melt-quenched amorphous InGaZnO4 (quench rate 270 K/ps), O atom (neighbours Zn at 1.92 Å (which has 4 O), Zn at 1.95 Å (4 O), In at 2.16 Å (5 O), In at 2.60 Å (5 O)), quenched configuration 4, free of defects, after an energy-lowering rearrangement, broadening width 1 eV, measured ZnO peak used as the energy calibration standard
functional: LAK with a full core hole on r2SCAN geometries
remark: such values missed their lab check; a learned potential made the glass
onset of the O K-edge absorption (where the cross-section reaches 0.25 Mb): 531.32 eV
centroid of the O K-edge absorption (over 528 to 548 eV): 538.44 eV
peak energy of the O K-edge absorption (1st of 3 peaks): 533.3 eV
peak energy of the O K-edge absorption (2nd of 3 peaks): 537.2 eV
peak energy of the O K-edge absorption (3rd of 3 peaks): 545.5 eV